When the transition structure for formation of TiHCl3 and CH3SiH2SiH3 via gas-phase ligand exchange of Ti(CH3)Cl3 with Si2H6 (on the singlet surface) is calculated with ωB97X-D3(BJ), the length of the breaking Ti–C bond is 2.24 Å, the Mayer bond order for the Ti-C bond being cleaved is 0.69, the length of the breaking Si–H bond is 1.60 Å, the Mayer bond order for the Si-H bond being cleaved is 0.48, the Ti···H separation in the nascent bond is 1.81 Å and the BO_Mayer(Ti–H) of the forming bond is 0.41.
We ran ωB97X-D3(BJ) on gaseous TiMeCl⁻ (doublet, anion of: chloro(methyl)titanium) (remark: a ground state's spin is unsure) and found that its Ti–C distance is 2.157 Å, its Ti–Cl distance is 2.331 Å and its C–Ti–Cl angle is 153 degrees.
When gaseous TiMe4 (name: tetramethyltitanium) is calculated with ωB97X-D3(BJ), the central atom–ligand distance d(Ti–C) is 2.060 Å, the minimum C-Ti-C angle is 109 degrees and the largest C–Ti–C bond angle is 110 degrees.
We ran ωB97X-D3(BJ) on gaseous TiCpF⁻ (quartet, anion of: (cyclopentadienyl)fluorotitanium) (remark: a ground state's spin is unsure) and found that its central atom–ligand distance d(Ti–C) is 2.377 Å, its Ti–F distance is 1.898 Å and its Cp–Ti–F bond angle is 179 degrees.
When gaseous TiMeF (name: fluoro(methyl)titanium) is calculated with ωB97X-D3(BJ), the Ti–C distance is 2.111 Å, the Ti–F distance is 1.808 Å and the C–Ti–F angle is 128 degrees.
We ran PBE0-D3(BJ) on gaseous Ti(CH2Ph)Cl3 and found that its coordination bond length Ti-C, central atom to ligand is 2.044 Å, its coordination bond length Ti-Cl, central atom to ligand is 2.186 Å, its intrinsic atomic orbital (IAO) charge of the central Ti atom is 1.24 e and its q_Bader(Ti), central atom is 2.00 e.
When gaseous Ti(CF3)Cl3⁺ (doublet, rearranged, cation of: trichloro(trifluoromethyl)titanium) is calculated with ωB97X-D3(BJ), the Ti–C distance is 2.259 Å and the shortest Ti–Cl interatomic distance is 2.126 Å.